DFT results

[DFT (PBEsol)] TiHf₂NbO₈ (space group Cmm2, No. 35): largest spin moment on one atom = 0.368 μB
[DFT (r2SCAN)] Hf2ZrVO8 (space group Cmmm), -2.4% biaxial strain in the (001) plane: largest spin moment on one atom = 0.991 μB, mean in-plane stress, positive in tension = -9.565 GPa
[DFT (PBE)] Mn₂Al₃Si₂ (space group Pnma, No. 62): largest spin moment on one atom = 1.550 μB
[DFT (r2SCAN)] H₄CuO₂Cl₂ (space group C2/m, No. 12) (remark: not the ground state): largest spin moment on one atom = 0.670 μB